According to GGA-PBEsol, Ti4CO [I41md] has a calculated E_gap of 0.00 eV. According to GGA-PBEsol, ordered CaAl1.5Ga2.5 [No. 21] has a density of states within about 0.4 eV of the Fermi energy of 0.304 states/eV per atom, a largest normal-mode wavenumber at the simulation cell's Brillouin-zone center of 303.4 cm^-1 and a mixing enthalpy with respect to I4/mmm CaAl4 and I4/mmm CaGa4 of -54.85 meV per atom. According to GGA-PBEsol, BaAl2S2Se2 [Cccm] has a bulk modulus B0 of 34 GPa. According to HSE, a (110)-oriented ZrPtIn surface [No. 216] (11.2 Å film) has a calculated E_gap of 0.00 eV. According to GGA-PBEsol, Th4CuAg3As4O4 [No. 121] has a density of states within about 0.4 eV of the Fermi energy of 0.042 states/eV per atom and a mixing enthalpy with respect to P4/nmm ThCuAsO and P4/nmm ThAgAsO of 12.82 meV per atom. According to r2SCAN+D3(BJ), TiSnTaS6 [No. 8] has a lattice parameter along the a axis of 13.16 Å, a b-axis lattice constant of 3.479 Å and a c-axis lattice parameter of 8.466 Å. At the GGA-PBEsol level, the W(Fe) defect in LiLa2FeO6 [No. 148] (1 in 4) (remark: not the ground state) shows a total magnetization of the cell of 8 Bohr magnetons and a largest local magnetic moment (spin contribution) of 2.041 Bohr magnetons. According to r²SCAN, the I(Te) defect (site 1 of 2) in Y6ZnTe3S2 [No. 12] (1 in 9) has a density of states within about 0.4 eV of the Fermi energy of 0.402 states/eV per atom.